{"formula": "methylated amorphous SiO2 (a model of SiOCH), with 2.8 Si-CH3 and 1.4 OH per nm²", "case": "reaction C5HF6O2* + H* → Hhfac at a full inhibitor layer of hexafluoroacetylacetone (enol) (bound by Hhfac + OH* → C5HO2F6* + H2O; 0.7 per nm²), 1.45 nm² cell", "xc": "HSE06-D3(BJ)//r2SCAN+rVV10", "remark": "r2SCAN+rVV10 missed its lab check on layers' densities and losses; from a constrained structure, not a true saddle; one patch of a glass that a learned potential made; the products lie above the transition state; the saddle may be that of another motion; the slab may have a lower form", "ΔE‡ [eV]": 3.96}
{"formula": "(2×1)-reconstructed Si(001) slab with the remaining surface sites capped by Cl atoms", "case": "reaction CH3* + H* → CH4(g) (recombinative desorption) at the two atoms of one dimer (Si-CH3 and Si-H), 2.36 nm² cell", "xc": "HSE06-D3(BJ)//r2SCAN+rVV10 with a ωB97M-V cluster correction", "remark": "r2SCAN+rVV10 missed its lab check on barriers; the reference surface relaxed to a lower form", "barrier height ΔE‡ [eV]": 3.09, "activation barrier for the reverse reaction, starting from the adsorbed products [eV]": 1.11}